Calculated properties

| Crystal | Space group | Case | Theory | Remark | Formation energy E_f [eV] |
|---|---|---|---|---|---|
| Mg-Y-Cu compound Mg2Y2Cu | No. 15 | neutral Y vacancy defect (VY), 30-site supercell, all Δμ = 0 relative to the elemental phases | r²SCAN+SOC | doubtful: it includes the strain energy of another functional's geometry | 1.85 |